compound & symmetry & functional & result \\
\hline
Pd16SbP5 & P-1 & r²SCAN & states at the Fermi level per eV per atom of its element (Pd 4d) 0.28; states at the Fermi level per eV per atom of its element (Sb 5s) 0.075; states at the Fermi level per eV per atom of its element (Sb 5p) 0.46; states at the Fermi level per eV per atom of its element (P 3p) 0.43 \\
BaSr$_{3}$Mg & C2/m & r²SCAN & electrons outside the atoms per formula unit 0.13 \\
Cs$_{8}$Ga$_{11}$Cl & R$\bar{3}$c & HSE & theoretical least direct gap 1.36 eV; theoretical band gap with spin-orbit coupling 1.25 eV \\
Na$_{3}$AgPu$_{2}$Se$_{6}$ & C2/m & r2SCAN+rVV10 shifted to the HSE06 gap & refractive index at long wavelengths 3.08; electronic permittivity 9.51; refractive index at 589 nm 2.30; birefringence at long wavelengths 0.850; birefringence at 589 nm 0.409; onset of direct absorption at 1 per μm 1.00 eV \\